[DFT (PBEsol)] AgCu₂In in F4̄3m: DOS within ~0.2 eV of E_F = 0.267 states/eV per atom, average band velocity magnitude at E_F = 12.82 10⁵ m/s
[mBJ] Ga₄P₂AsSb in Cm, lattice parameters set to In₄P₂AsSb values: theoretical energy band gap = 0.0 eV
[DFT (r2SCAN)] CuGaO₂ in Cmc2₁, under uniaxial strain of +1.6% in the [001] direction (remark: doubtful): DOS within ~0.2 eV of E_F = 0.124 states/eV per atom
[PBEsol+D3] GeSiO4 in Cm, Cm order with 50% unlike pairs (remark: doubtful: it includes the strain energy of another functional's geometry): total energy with respect to the Cm configuration with 75% unlike-atom pairs = -1.219 meV/atom
[DFT-LDA] SiMoN2Br4 in Amm2: theoretical min. direct gap = 1.653 eV
[DFT (PBEsol)] PtNiAl2 in P4/mmm, +2.25% shear strain between [010] and [001]: theoretical energy band gap = 0.0 eV
[DFT (PBEsol)] SrHfS₃ in P4mm: average volume per atom = 24 Å³ per atom
[PET-OMat-S (machine-learned potential)] Cr₂CoPd in P4/mmm: lowest optical-branch frequency at the BZ center (negative for an imaginary mode) = 120.5 cm-1
[rev-vdW-DF2] Mo₄Se₅S₃ in Cm, under uniaxial strain of -0.5% in the [010] direction: theoretical energy band gap = 0.8 eV
[DFT (PBEsol)] Si₆Ge₅Sn in P3m1: DOS within ~0.4 eV of E_F = 0.081 states/eV per atom
[DFT (PBE)] CsKNO₈I in I4̄m2, under uniaxial strain of +1.2% in the [110] direction: average volume per atom = 20 Å³ per atom
[DFT (PBE)] LuNiSn in Pnma: E_form = -0.7 eV per atom
[DFT (r2SCAN)] YAu₂Tl in Fm3̄m, 0.5 GPa: lowest optical-branch frequency at the BZ center (negative for an imaginary mode) = 68.32 cm-1
[vdW-DF] CSi₇ in R3m: theoretical energy band gap = 0.0 eV
[DFT (PBE)] Mg2CdZnO4 in Pm: m_e* = 0.22 m0
[DFT (PBE)] Zr₃NbC₄ in R3̄m, -0.5% equibiaxial strain in (0001): theoretical energy band gap = 0.0 eV